1. ZrSSe (P-3m1), at 2 GPa: rev-vdW-DF2 VRH shear modulus G 31.24 GPa, Young's modulus E in the Hill approximation 77.33 GPa, stiffness matrix element C11 127.1 GPa, stiffness matrix element C12 27.54 GPa, stiffness matrix element C13 20.22 GPa, stiffness matrix element C33 70.91 GPa
2. MgGeO$_{3}$ (R32): rigid-ion Morse (force field) VRH shear modulus G 96.56 GPa, Young's modulus E in the Hill approximation 249.0 GPa, stiffness matrix element C11 326.6 GPa, stiffness matrix element C12 139.2 GPa, stiffness matrix element C13 110.8 GPa, stiffness matrix element C33 401.5 GPa